[DD-PBE0 on HSE06 geometries] monoclinic HfO2, Lu_Hf–Ti_Hf, charge 0, spin 1/2, about C1 symmetry, nucleus: O with 1 Ti at 1.82 Å, 1 Hf at 2.19 Å and 1 Lu at 2.24 Å, 2.58 Å from the atom with the most spin (remark: the sign means little, as η is near 1): electric quadrupole interaction constant eQV_zz/h of O-17 = -2.06 MHz
[r2SCAN on HSE06 geometries] ordered Hf0.5Zr0.5O2 (Pc, No. 7), N_O–N_O, polar orthorhombic phase, Hf and Zr in alternate (001) planes, charge +1, spin 1/2, on the O site with 1 Hf and 2 Zr at a mean 2.11 Å and the O site with 1 Hf and 2 Zr at a mean 2.11 Å, about C1 symmetry, nucleus: O with 2 Zr at 2.11 to 2.34 Å and 2 Hf at 2.14 to 2.16 Å, 2.53 Å from the atom with the most spin: electric quadrupole interaction constant eQV_zz/h of O-17 = -1.32 MHz, atomic spin population (Voronoi partitioning) = 0.008 electrons
[r2SCAN on HSE06 geometries] monoclinic ZrO2 (P2_1/c, No. 14), F_O–Ga_Zr, charge -1, spin 1/2, on the O site with 3 Zr at a mean 2.09 Å, about C1 symmetry, nucleus: O with 2 Zr at 2.03 to 2.06 Å and 1 Ga at 2.07 Å, 2.07 Å from the atom with the most spin (remark: this charge is never the stable one): electric quadrupole interaction constant eQV_zz/h of O-17 = -1.17 MHz, atomic spin population (Voronoi partitioning) = 0.041 electrons
[r2SCAN on HSE06 geometries] α-Al2O3 (R-3c), Mg on Al's site next to Si on Al's site, charge -1, spin 1/2, about C1 symmetry, nucleus: O with 3 Al at 1.79 to 1.92 Å, 2.35 Å from the atom with the most spin (remark: this charge is never the stable one): electric quadrupole interaction constant eQV_zz/h of O-17 = 2.42 MHz, atomic spin population (Voronoi partitioning) = 0.095 electrons